gas-phase dissociative ionization e⁻ + NMe3 → NMe2⁺ + CH3 + 2 e⁻, parent molecule: trimethylamine
functional: r2SCAN-D4//ωB97X-D3(BJ)
remark: a ground state's spin is unsure; the ion is taken intact, though it has a lower isomer
thermochemical threshold energy at 0 K: 11.50 eV

gas-phase DEA pathway from AsH(CF3) to the fragment anion CF3⁻ and its neutral counterpart AsH
functional: PBE0-D3(BJ)//ωB97X-D3(BJ)
remark: not checked against measurements
thermochemical threshold energy at 0 K: 0.94 eV

gas-phase dissociative ionization e⁻ + Mo(NtBu)2Br2 → Mo(NtBu)2Br + Br⁺ + 2 e⁻
functional: r2SCAN-D4//ωB97X-D3(BJ)
remark: not checked against measurements
thermochemical threshold energy at 0 K: 15.56 eV

gas-phase DEA pathway of PtO(OH)2 with PtO(OH)⁻ as the ionic fragment and OH as the neutral fragment
functional: r2SCAN-D4//ωB97X-D3(BJ)
remark: not checked against measurements
thermochemical threshold energy at 0 K: -0.35 eV

the gas-phase dissociative electron attachment e⁻ + SnOF2 → SnOF⁻ + F
functional: ωB97M-V//ωB97X-D3(BJ)
remark: not checked against measurements
thermochemical threshold energy at 0 K: 0.62 eV

the gas-phase dissociative ionization e⁻ + SnMe2(OH) → SnMe(OH) + CH3⁺ + 2 e⁻
functional: r2SCAN-D4//ωB97X-D3(BJ)
remark: not checked against measurements
thermochemical threshold energy at 0 K: 11.35 eV

gas-phase dissociative electron attachment e⁻ + SiMe(OH)3 → SiMe(OH)2 + OH⁻
functional: r2SCAN-D4//ωB97X-D3(BJ)
remark: not checked against measurements
thermochemical threshold energy at 0 K: 3.95 eV

EI fragmentation pathway CuCl + e⁻ → Cu⁺ + Cl + 2e⁻ (gas phase)
functional: r2SCAN-D4//ωB97X-D3(BJ)
remark: not checked against measurements
thermochemical threshold energy at 0 K: 12.04 eV

the gas-phase dissociative electron attachment e⁻ + WCp(NO) → WCp⁻ + NO
functional: ωB97M-V//ωB97X-D3(BJ)
remark: not checked against measurements; a ground state's spin is unsure; spin-contaminated
thermochemical threshold energy at 0 K: 2.85 eV

gas-phase dissociative ionization e⁻ + Hacac → CH3CCHC(O)CH3 + OH⁺ + 2 e⁻, parent molecule: acetylacetone (enol)
functional: B2GP-PLYP-D3(BJ)//ωB97X-D3(BJ)
remark: this method's mean absolute error is over its lab check's limit
thermochemical threshold energy at 0 K: 18.04 eV

the gas-phase ion-pair formation e⁻ + BHMe → BH⁻ + CH3⁺ + e⁻
functional: r2SCAN-D4//ωB97X-D3(BJ)
remark: not checked against measurements
thermochemical threshold energy at 0 K: 13.54 eV

electron-induced loss of a singly charged chlorine cation from gas-phase AlCl(PH3) leaving neutral Al(PH3) and 2 free electrons
functional: ωB97M-V//ωB97X-D3(BJ)
remark: not checked against measurements
thermochemical threshold energy at 0 K: 18.14 eV

gas-phase dissociative electron attachment e⁻ + SnF4(NHMe2) → SnF3(NHMe2) + F⁻
functional: r2SCAN-D4//ωB97X-D3(BJ)
remark: not checked against measurements
thermochemical threshold energy at 0 K: 1.48 eV

the gas-phase dissociative electron attachment e⁻ + SiCl3(StBu) → SiCl3⁻ + StBu
functional: B2GP-PLYP-D3(BJ)//ωB97X-D3(BJ)
remark: not checked against measurements
thermochemical threshold energy at 0 K: 0.87 eV

gas-phase dissociative ionization e⁻ + Zr(iPr)(OMe)3 → Zr(iPr)(OMe)2 + OCH3⁺ (rearranged) + 2 e⁻
functional: ωB97M-V//ωB97X-D3(BJ)
remark: not checked against measurements
thermochemical threshold energy at 0 K: 12.21 eV

electron-induced loss of a singly charged fluorine cation from gas-phase ReO2F2 leaving neutral ReO2F and 2 free electrons
functional: r2SCAN-D4//ωB97X-D3(BJ)
remark: not checked against measurements
thermochemical threshold energy at 0 K: 22.05 eV

the gas-phase ion-pair formation e⁻ + CH3F → CH2F⁺ + H⁻ + e⁻
functional: PBE0-D3(BJ)//ωB97X-D3(BJ)
remark: not checked against measurements
thermochemical threshold energy at 0 K: 12.70 eV

gas-phase dissociative ionization e⁻ + La(OMe)3 → La(OMe)2 + OCH3⁺ (rearranged) + 2 e⁻
functional: B2GP-PLYP-D3(BJ)//ωB97X-D3(BJ)
remark: not checked against measurements
thermochemical threshold energy at 0 K: 11.77 eV

gas-phase ion-pair formation e⁻ + Ta(NtBu)(NH2)2 → Ta(NH2)2⁻ + NtBu⁺ (rearranged) + e⁻
functional: B2GP-PLYP-D3(BJ)//ωB97X-D3(BJ)
remark: not checked against measurements; spin-contaminated
thermochemical threshold energy at 0 K: 12.11 eV

gas-phase ion-pair formation e⁻ + In(OiPr)3 → In(OiPr)2⁻ + OiPr⁺ (rearranged) + e⁻
functional: PBE0-D3(BJ)//ωB97X-D3(BJ)
remark: not checked against measurements
thermochemical threshold energy at 0 K: 6.04 eV

the gas-phase dissociative electron attachment e⁻ + WO2S → WO2 + S⁻
functional: r2SCAN-D4//ωB97X-D3(BJ)
remark: not checked against measurements
thermochemical threshold energy at 0 K: 2.51 eV

the gas-phase dissociative ionization e⁻ + Al(OiPr) → Al + OiPr⁺ (rearranged) + 2 e⁻
functional: CCSD(T)//ωB97X-D3(BJ)
remark: not checked against measurements
thermochemical threshold energy at 0 K: 10.82 eV

gas-phase dissociative ionization e⁻ + GaH3(SMe2) → GaH2(SMe2) + H⁺ + 2 e⁻
functional: r2SCAN-D4//ωB97X-D3(BJ)
remark: not checked against measurements
thermochemical threshold energy at 0 K: 16.98 eV

the gas-phase ion-pair formation e⁻ + Ti(C5Me5)(OMe)2 → Ti(C5Me5)(OMe)⁺ + OCH3⁻ + e⁻
functional: B2GP-PLYP-D3(BJ)//ωB97X-D3(BJ)
remark: not checked against measurements
thermochemical threshold energy at 0 K: 8.51 eV